compound	system	theory	mean Bader charge on Zr atoms [e]	mean Bader charge on O atoms [e]
antipolar ZrO2, orthorhombic, SG 61 (Pbca)	clamped to the polar phase's (011) plane at -3% biaxial strain, in its own lowest orientation	r2SCAN+rVV10	2.69	-1.34